orthorhombic C2N2Se3 (Pnma) was studied in GW (G0W0@r²SCAN), where its calculated bandgap energy equals 3.90 eV.

Within r²SCAN+D3(BJ), 3R-niobium disulfide (at 1 GPa) is found to have a V/N of 18.9 Å3/atom.

Within DFT-PBEsol, trigonal SnGe2STe2 (P-3m1) (at 3 GPa) is found to have a N(E) within ~0.2 eV of E_F of 0.060 states/eV per atom.

tetragonal gallium palladium manganese nitride (GaPdMn2N) (P4/mmm) was studied in DFT-HSE06 (remark: not the ground state), where its total magnetic moment per atom equals 1.48 μB/atom.

Within r²SCAN+rVV10, CdGeBr4 (C2/m) is found to have a K_0 of 20 GPa.

hexagonal intermetallic Sc3Pd2In4 (P-6) was studied in DFT-HSE06, where its ΔE_f equals -0.79 eV per atom.

tetragonal C4H12I2CuN20 (P4nc) was studied in rVV10, where its total magnetic moment per atom equals 0.03 μB/atom.

Within SOGGA, Y3CoGaS7 (P63) (no spin) is found to have a calculated bandgap energy of 0.00 eV.

monoclinic Sn2BiScSe2S3 (Cm) ((001) biaxial strain, ε = +3.6%) was studied in DFT-HSE06, where its length of lattice vector a equals 13.40 Å, its unit cell dimension b equals 5.927 Å, its lattice constant c equals 9.515 Å, its density equals 4.792 g/cm3, its mean nearest-neighbour distance equals 2.602 Å and its minimum distance from Sc to its nearest neighbors equals 2.503 Å.

cubic neptunium telluride (Np3Te4) (I-43d) was studied in DFT-r2SCAN, where its total magnetic moment per atom equals 1.86 μB/atom.

Within HISS, tetragonal intermetallic Ca3Ag2Sn (P4/mmm) (lattice fixed to that of Ca3Ag2Ga) is found to have a K_0 of 43 GPa.

cubic intermetallic MoGa12 (Im-3) was studied in PBEsol+DMFT, where its largest screened d-shell local moment in the paramagnetic phase equals 0.087 μB, its maximum instantaneous local moment of a d shell equals 1.748 μB and its quasiparticle mass enhancement 1/Z equals 1.025.

Within DFT-PBEsol, trigonal niobium molybdenum oxide (Nb2MoO6) (P-31m) (ordered, space group P-31m, 33% unlike pairs) is found to have a calculated bandgap energy of 0.00 eV.

Within DFT-PBEsol, rhombohedral intermetallic BaIrRh2In4 (R-3m) is found to have a C33 of 88.36 GPa, a C44 of 39.35 GPa, a Poisson's ratio (Voigt–Reuss–Hill average) of 0.270, a longitudinal acoustic velocity (polycrystalline average) of 3.758 km/s, a v_t (polycrystal) of 2.110 km/s and a θ_D from the mean sound velocity of 249.4 K.

rhombohedral ordered Zn0.6Hg0.4S0.2Te0.8 (R3m) was studied in DFT-PBEsol, where its lowest zone-center optical phonon frequency (negative if imaginary) equals 17.05 cm^-1.

CoIn2 (P6222) (at 7.5 GPa) was studied in BLYP, where its calculated bandgap energy equals 0.00 eV.

Within DFT-HSE06, tetragonal intermetallic CoNi12Li3 (P4/mmm) is found to have a calculated bandgap energy of 0.00 eV.

Within DFT-HSE06, La3In4Ge2 (C2/m) (-1.5% biaxial strain in the (001) plane) is found to have a V/N of 26.9 Å3/atom.

trigonal In5AlP5Bi (P3m1) was studied in DFT-HSE06 (remark: doubtful: it includes the strain energy of another functional's geometry), where its ΔE_f equals -0.27 eV per atom.

Within HSE06+D3(BJ), CN6O (Pnma) (at 3 GPa) is found to have a calculated bandgap energy of 4.63 eV.

Within PET-OMat-S (machine-learned potential), trigonal platinum iridium silicide (PtIr2Si2) (P-3m1) is found to have a ΔE_f of -0.58 eV per atom.

orthorhombic cadmium tin sulfide (Cd4Sn3S7) (Imm2) was studied in DFT-PBEsol, where its ΔE_f equals -0.51 eV per atom.

gray arsenic (R-3m) was studied in vdW-DF3-opt2 (remark: without LO-TO splitting), where its ω_max(Γ) equals 242 cm^-1. Experiment gives it a highest zone-centre phonon of 257 cm⁻¹ (A1g mode, crystalline arsenic, Raman).

rhombohedral cadmium gallium bismuth oxide (Cd2GaBiO6) (R3) was studied in DFT-HSE06, where its calculated smallest direct gap equals 1.476 eV.

Within MACE-MPA-0 (machine-learned potential), Ba2RuBiO6 (Fm-3m) (remark: not the ground state; without LO-TO splitting) is found to have an ω_max(Γ) of 631 cm^-1.

Within MS2, GaInP2 (P3m1) is found to have a V/N of 23.1 Å3/atom.

rhombohedral silver copper chloride (AgCuCl6) (R-3) (at 1.5 GPa) was studied in MS2, where its N(E) within ~0.2 eV of E_F equals 0.647 states/eV per atom.

rhombohedral intermetallic MnFe3 (R-3m) was studied in SCAN (remark: doubtful: the run may have ended in a false, metastable or unconverged electronic or spin state), where its total magnetic moment per atom equals 1.90 μB/atom.

Ni5Co2Sn (I4/mmm) (at 5 GPa) was studied in DFT-HSE06, where its N(E) within ~0.2 eV of E_F equals 0.360 states/eV per atom, its spin polarization near the Fermi level equals -35.23 % and its maximum local spin moment equals 2.246 μB.

rhombohedral YClAt2 (R3m) was studied in r²SCAN+rVV10, where its electron effective mass m* equals 0.65 m_e.

Within rev-vdW-DF2, trigonal Re3Se4Te2 (P3m1) (at 3 GPa) is found to have a V/N of 20.7 Å3/atom.

Within DFT-PBEsol, monoclinic La3Y3P2As4 (C2) is found to have a V/N of 25.5 Å3/atom.